Calculated properties

1. the reaction Al(Me-amd)(CH3)2* → Al(CH3)2* + Me-amd* on Al/Rh-terminated RhAl(110), Me-amd: N,N'-dimethylacetamidinate: rev-vdW-DF2 (remark: this method missed its lab check; only an estimate, as no saddle converged) E_a from the adsorbed reactant 0.14 eV, apparent activation energy relative to the gas-phase reactant -1.52 eV